With PBE, we obtain for HfZrFeAl [F-43m, cubic] a N(E) within ~0.2 eV of EF of 1.372 states/eV per atom and a Fermi-surface average of vF of 1.867 10⁵ m/s.
With optB88-vdW, we obtain for TaN (tantalum nitride) [P6_3/mmc, hexagonal] (biaxial ε∥ = -4.5%, (0001) plane) a N(E) within ~0.2 eV of EF of 0.185 states/eV per atom, a Fermi-surface average of vF of 6.076 10⁵ m/s, a strain energy Es of 114.1 meV atom⁻¹ and an avg. in-plane stress (+ = tension) of -41.51 GPa.
With PBEsol, we obtain for bcc molybdenum a N(E) within ~0.2 eV of EF of 0.618 states/eV per atom, a Fermi-surface average of vF of 7.984 10⁵ m/s and a C11 of 496.3 GPa. As measured, it has a C11 of 460 GPa (bcc).
With r²SCAN, we obtain for ordered Si0.5Ge0.5 [P6_3/mmc, hexagonal] a N(E) within ~0.2 eV of EF of 0.342 states/eV per atom, a Fermi-surface average of vF of 11.62 10⁵ m/s, a G_VRH of 33.31 GPa, a Hill Young's modulus EH of 87.85 GPa, an E − E(P3m1) of 438.6 meV atom⁻¹ and a VRH Poisson's ratio of 0.319.
Calculations on MoCoP2 [P-3m1] with LDA yield a N(E) within ~0.2 eV of EF of 0.555 states/eV per atom and a Fermi-surface average of vF of 3.900 10⁵ m/s.
Calculations on CuSrH3 [Pm-3m, cubic] (with the lattice vectors of CuBaH3) with WC yield a N(E) within ~0.2 eV of EF of 0.060 states/eV per atom.
Calculations on V (vanadium) [Im-3m, cubic] with LDA yield a N(E) within ~0.2 eV of EF of 1.669 states/eV per atom, a Fermi-surface average of vF of 4.225 10⁵ m/s, a G_VRH of 24.84 GPa, a Hill Young's modulus EH of 71.68 GPa, a C11 of 313.5 GPa and a C12 of 158.7 GPa. Experiment gives it a shear modulus of 46.7 GPa (A2), a Young's modulus of 131 GPa (bcc, average), a C11 of 228.7 GPa (bcc, 298 K) and a C12 of 118.7 GPa (cubic, single crystal, 300 K).
With vdW-DF-C09, we obtain for In2O [Pn-3m] a N(E) within ~0.2 eV of EF of 0.562 states/eV per atom, a C11 of 61.45 GPa, a C12 of 42.75 GPa and a C44 of -12.29 GPa.
With LAK, we obtain for ordered Hf0.2Zr0.4Ti0.4N [R3m, rhombohedral] (biaxial ε∥ = +1.5%, (0001) plane) a N(E) within ~0.2 eV of EF of 0.375 states/eV per atom.
Calculations on LaPd2Ge2 [I4/mmm, tetragonal] (under 6 GPa pressure) with r²SCAN yield a N(E) within ~0.2 eV of EF of 0.486 states/eV per atom.
With r²SCAN, we obtain for hexagonal close-packed osmium a N(E) within ~0.2 eV of EF of 0.578 states/eV per atom, a Fermi-surface average of vF of 8.158 10⁵ m/s and a melting point of 3084 K. In the lab, it shows a melting point of 3050 °C, or 3323 K (cph).
With PBEsol, we obtain for HfZrCN [R3m] (+3% biaxial strain in the (0001) plane) a N(E) within ~0.2 eV of EF of 0.247 states/eV per atom, a Fermi-surface average of vF of 8.220 10⁵ m/s, a strain energy Es of 34.51 meV atom⁻¹ and an avg. in-plane stress (+ = tension) of 14.80 GPa.
Calculations on NbP (niobium phosphide) [F-43m, cubic] with PBEsol yield a N(E) within ~0.2 eV of EF of 1.010 states/eV per atom, a Fermi-surface average of vF of 3.024 10⁵ m/s and an E − E(I41md) of 1083 meV atom⁻¹.
Calculations on ordered W0.25Mo0.75 [P2/m, monoclinic] (biaxial ε∥ = +1.5%, (001) plane) with PW91 yield a N(E) within ~0.2 eV of EF of 0.582 states/eV per atom.
With LDA, we obtain for WZrSe4 [P-6m2] (on the lattice of WMoSe4) a N(E) within ~0.2 eV of EF of 0.373 states/eV per atom.
With r²SCAN, we obtain for Ca4SnAs [I4mm, tetragonal] a N(E) within ~0.2 eV of EF of 0.895 states/eV per atom.
With PBEsol, we obtain for VZrRuN3 [P-6, hexagonal] a N(E) within ~0.2 eV of EF of 0.561 states/eV per atom.
Calculations on MnHgS2 [P-4m2, tetragonal] with RPBE (remark: not the ground state; doubtful) yield a N(E) within ~0.2 eV of EF of 0.019 states/eV per atom.
Calculations on Au2AlSn [P-6m2, hexagonal] (uniaxial strain ε = -0.75% along [0001]) with PW91 yield a N(E) within ~0.2 eV of EF of 0.294 states/eV per atom, a Fermi-surface average of vF of 10.50 10⁵ m/s, a strain energy Es of 0.403 meV atom⁻¹ and a uniaxial stress (tension positive) of -0.830 GPa.
With LDA, we obtain for cubic zirconium nitride a N(E) within ~0.2 eV of EF of 0.332 states/eV per atom and a Fermi-surface average of vF of 10.22 10⁵ m/s.
Calculations on Hf2V [P-3m1, trigonal] (under 1 GPa pressure) with PBEsol yield a N(E) within ~0.2 eV of EF of 1.045 states/eV per atom.
With r²SCAN, we obtain for HfTa2Mo2C5 [C2/m, monoclinic] a N(E) within ~0.2 eV of EF of 0.278 states/eV per atom.
Calculations on TiNb2N3 [P-3m1, trigonal] with PBE (remark: doubtful: the k-mesh, or the interpolation on it, may be too coarse) yield a N(E) within ~0.2 eV of EF of 0.467 states/eV per atom.
Calculations on Pb2ZrNbO6 [P4/mmm] (+3% uniaxial strain along [001], other dimensions held) with PW91 yield a N(E) within ~0.2 eV of EF of 0.342 states/eV per atom.
With r²SCAN, we obtain for ordered W0.5Mo0.5PCl [P-6m2, hexagonal] a N(E) within ~0.2 eV of EF of 0.665 states/eV per atom.
Calculations on SnSi3C2Ge2 [Pm] (at 20 GPa) with rev-vdW-DF2 yield a N(E) within ~0.2 eV of EF of 0.207 states/eV per atom.
With PBEsol, we obtain for Ag2InGe [Fm-3m, cubic] (with the lattice vectors of Ni2InGe) a N(E) within ~0.2 eV of EF of 0.465 states/eV per atom and a Fermi-surface average of vF of 8.145 10⁵ m/s.
Calculations on ordered W0.5Mo0.5N [P-3m1, trigonal] (biaxial ε∥ = +1%, (0001) plane) with r²SCAN yield a N(E) within ~0.2 eV of EF of 0.434 states/eV per atom and a Fermi-surface average of vF of 7.371 10⁵ m/s.
Calculations on RuNi2Si6 [P-3m1, trigonal] (+2.4% biaxial strain parallel to (0001), zero out-of-plane strain) with LDA yield a N(E) within ~0.2 eV of EF of 0.285 states/eV per atom.
Calculations on ZrCd2 [I4/mmm, tetragonal] with PBEsol yield a N(E) within ~0.2 eV of EF of 0.631 states/eV per atom and a Fermi-surface average of vF of 5.449 10⁵ m/s.
With revPBE, we obtain for full-Heusler FeCo2In (remark: doubtful) a N(E) within ~0.2 eV of EF of 0.491 states/eV per atom and a spin polarization near the Fermi level of -17.24 %.
Calculations on TiPtSi2 [P21/m] with r²SCAN yield a N(E) within ~0.2 eV of EF of 0.284 states/eV per atom.